* bare β-Si3N4(0001), C atom (bonded to 3 H and N; one of 8 alike) of intact adsorbed Zr(NMe2)4, coverage 0.67 per nm²: r2SCAN+rVV10 (remark: the surface is metastable, as it has a lower form; partly dissociated, with a bond stretched by over 18%) minimum bond distance r_min(C–H) 1.08 Å, max. C-H bond distance 1.10 Å, C-N bond distance 1.45 Å, height relative to the topmost heavy atom of the surface before adsorption 4.2 Å